Ba2Ga3Sn5 in C222, orthorhombic, substitutional Sb impurity at the Sn site (Sb_Sn) (site 1 of 4), site fraction 1/15 / HSEsol / D(E) averaged from about 0.4 eV below to about 0.4 eV above E_F: 0.334 states/eV per atom
Sc2MnPt9 in P4/mmm, tetragonal, neutral H interstitial defect (H_i), 24-atom supercell / MS1 / D(E) averaged from about 0.4 eV below to about 0.4 eV above E_F: 0.613 states/eV per atom / spin polarization near E_F: 16.39 % / total spin moment per cell: 8.826 Bohr magnetons / largest single-site spin moment (m_max): 4.090 Bohr magnetons
Ti2InN in P6_3/mmc, hexagonal, substitutional Rh impurity at the In site (Rh_In), site fraction 1/8 / DFT-r2SCAN / D(E) averaged from about 0.4 eV below to about 0.4 eV above E_F: 0.486 states/eV per atom
Ti3IrCo2 in P4/mmm, tetragonal / DFT-r2SCAN / D(E) averaged from about 0.4 eV below to about 0.4 eV above E_F: 0.704 states/eV per atom / spin polarization near E_F: 52.42 % / largest single-site spin moment (m_max): 1.513 Bohr magnetons
Sn5Ge3Si4 in Pm, monoclinic, substitutional In impurity at the Sn site (In_Sn) (site 5 of 5), site fraction 1/10 / DFT (LDA) / D(E) averaged from about 0.4 eV below to about 0.4 eV above E_F: 0.140 states/eV per atom
Sc8Nb12Ge11As in Imm2, orthorhombic / DFT-r2SCAN / D(E) averaged from about 0.4 eV below to about 0.4 eV above E_F: 0.498 states/eV per atom
ordered Ga0.4Al0.6 in R-3m, rhombohedral / DFT-r2SCAN / D(E) averaged from about 0.4 eV below to about 0.4 eV above E_F: 0.350 states/eV per atom
Sn4S5SeTe2 in Pm, Cl substituting for S (site 5 of 5), 1 in 10 / r²SCAN+SOC / D(E) averaged from about 0.4 eV below to about 0.4 eV above E_F: 0.242 states/eV per atom
TiMo3STe7 in Pm, neutral Te vacancy (site 7 of 7), 24-atom cell / DFT-r2SCAN / D(E) averaged from about 0.4 eV below to about 0.4 eV above E_F: 0.490 states/eV per atom
Cr23C6 in Fm-3m, cubic, substitutional Li impurity at the Cr site (Li_Cr) (12-fold site), site fraction 1/23 / vdW-DF3-opt2 / D(E) averaged from about 0.4 eV below to about 0.4 eV above E_F: 0.801 states/eV per atom
Ta2AlC MAX phase in P63/mmc, Co substituting for Al, 1 in 8 / DFT-HSE06 / D(E) averaged from about 0.4 eV below to about 0.4 eV above E_F: 0.281 states/eV per atom / spin polarization near E_F: -6.57 % / total spin moment per cell: 2.673 Bohr magnetons / largest single-site spin moment (m_max): 2.448 Bohr magnetons
MgPt5Pd2 in C2/m, monoclinic, substitutional Ag impurity at the Pd site (Ag_Pd), site fraction 1/8 / AM05 / D(E) averaged from about 0.4 eV below to about 0.4 eV above E_F: 0.948 states/eV per atom